Compound; Symmetry; Method; Volume [Å³/atom]
Ba4Cr6MoO16; #42; PBE+U; 20
TiSnS4; #187; rev-vdW-DF2; 21